First-principles data

Cr_W-V_S defect pair in a free-standing 2H-WS₂ monolayer | r²SCAN+rVV10 (remark: not checked against measurements) | binding energy (positive if they attract) (between neutral defects): 0.16 eV
non-crystalline InGaZnO₄, H atom (neighbours Ga at 1.62 Å (which has 5 O), In at 1.81 Å (4 O); nearest O at 2.25 and 2.32 Å) at an O vacancy holding one H (charge -1; as H on metal; the missing O was bonded to 3 In and 1 Ga; nearest metals In at 1.6 Å, In at 1.8 Å, In at 2.2 Å, Zn at 3.5 Å and Ga at 3.6 Å) | r²SCAN (remark: such values missed their lab check, which had only other elements; a learned potential made the glass; metals trap two of the electrons, and in HSE06 such forms are almost never as stable as charge +1) | quadrupole coupling C_Q of ²H: 0.102 MHz | field-gradient asymmetry η: 0.14
(OH)_N in free-standing monolayer h-BN | HSE06 (remark: a lower bound, as the guest's own compounds aren't counted; not checked against measurements) | formation energy when neutral (B-rich, with O from O2 gas and H from H2 gas): -3.21 eV | formation energy when neutral (N-rich, with O from O2 gas and H from H2 gas): -0.54 eV
Si(111) with a monolayer of H (one on each outermost Si atom), etch step H2O2(g) → H2O (near the surface, with no covalent bond to it) + O (on a further Si and a further H), with the surface's Si-H parted (the first reaction of H2O2 near the Si-Si back bond of (*Si)Si(OH)3; once the site has reacted with 2 H2O), 1.15 nm² slab model | r²SCAN+rVV10 (remark: this method missed its lab check on barriers; another bond may react more easily) | activation barrier (from the adsorbed state): 0.68 eV | transition-state energy (relative to the separated reactants): 0.05 eV | reverse barrier: 4.94 eV
vanadium dichloride (C2/m, #12) | rev-vdW-DF2 (remark: open d shells are described poorly without a U) | highest phonon frequency, without LO-TO splitting: 316 cm-1 | zero-point energy: 0.037 eV/atom | vibrational entropy at 298 K per mole of formula units: 89.3 J/(mol K)
Ru(0001) (clean surface), reaction [C7H5O]* + Hf(NMe2)4 → NMe2* + [C7H5O]Hf(NMe2)3* (Hf(NMe2)4 = tetrakis(dimethylamido)hafnium) at a full inhibitor layer of benzaldehyde (bound by benzaldehyde → C7H5O* + ½ H2; 2.5 per nm²), less one molecule per cell,, slab cell with a surface area of 1.57 nm² | optB88-vdW//r²SCAN+rVV10 (remark: not checked against measurements; from a constrained structure, not a true saddle; the true top may be higher) | transition-state energy (relative to the separated reactants): -0.95 eV
Nd-substituted polar orthorhombic Hf₀.₅Zr₀.₅O₂ with Nd on 18.8% of cation sites and 4.69% of the O sites vacant to compensate it, zero stress, single Hf₁₃Zr₁₃Nd₆O₆₁ SQS, single domain, axis 1 ∥ long axis, axis 3 ∥ P (fluorite reference) | r²SCAN+rVV10 (remark: not checked against measurements; the polar phase is strongly distorted) | piezoelectric constant d33: 0.1 pm/V | piezoelectric constant d31: 2.4 pm/V | piezoelectric constant d32: -1.6 pm/V | piezoelectric constant d15: 4.4 pm/V | piezoelectric constant d24: 11.2 pm/V | piezoelectric constant d33,f of a clamped film (along c): 0.20 pm/V
SiHCH₃(a) → CH₃(a) + SiH(a) on the Si-terminated (111) surface of TiSi₂ with the C54 structure | RPBE//rev-vdW-DF2 (remark: not checked against measurements) | reaction energy (each species adsorbed separately): 0.50 eV
TiN (100), bare, reaction imidazole → C3H3N2* + H* (by C-H scission, with the H going to the surface's N), slab cell with a surface area of 1.16 nm² | optB88-vdW//r²SCAN+rVV10 (remark: r2SCAN+rVV10 missed its lab check on barriers; its electronic state is in doubt) | activation barrier (from the adsorbed state): 1.20 eV | transition-state energy (relative to the separated reactants): 0.09 eV
gas-phase dissociative ionization e⁻ + GaF3(py) → GaF3 + pyridine⁺ + 2 e⁻, py: pyridine | B2GP-PLYP-D3(BJ)//ωB97X-D3(BJ) (remark: not checked against measurements) | thermochemical threshold energy at 0 K: 10.93 eV
clean silicon (001) 2×1 surface under an equibiaxial in-plane strain of −1.5%, reaction P (adatom) + Si (top layer) → P (top layer) + Si (adatom) (an adatom's exchange into the top layer), lateral cell area of 2.29 nm² | transition-state theory on RPBE//r²SCAN+rVV10 (remark: not checked against measurements) | log10 of the rate constant of crossing the barrier in s⁻¹ (400 °C): 5.8 | log10 of the rate constant of crossing the barrier in s⁻¹ (600 °C): 7.5 | log10 of the rate constant of crossing the barrier in s⁻¹ (800 °C): 8.6 | log10 of the rate constant of crossing the barrier in s⁻¹ (1000 °C): 9.3
one F atom replacing one O atom in amorphous In-Ga-Zn oxide (In:Ga:Zn atomic ratio 2:1:3), at an O site originally bonded to Ga at 1.84 Å, Zn at 2.00 Å, Ga at 2.15 Å, In at 2.18 Å, Fermi level at the conduction band minimum, against ½F2 and ½O2 | r²SCAN (remark: a learned potential made the glass; not checked against measurements; one site in one model; in a larger cell the conduction band may take its electrons) | formation energy (charge -1): 0.52 eV